First-principles data

Within r2SCAN, Ca2Pd6Sb (space group Fm-3m) is found to have an E<sub>f</sub> of -0.6 eV/atom.
Within the study of a defect (r2SCAN, against HSE06's band edges), Ti on the Sn site in SnZn<sub>2</sub>SiN<sub>4</sub> (space group Pmn2<sub>1</sub>) is found to have a defect formation energy for a midgap Fermi level, minimized over the allowed atomic chemical potentials of 0.27 eV.
MnTe<sub>7</sub>Se<sub>8</sub>O<sub>32</sub> (space group P1) was studied in r2SCAN (remark: the magnetic order is undecided), where its total magnetic moment per atom equals 0.1 μB per atom.
Within HSE06, Bi12GeO20 (space group I23) is found to have a total magnetic moment per atom of 0.0 μB per atom.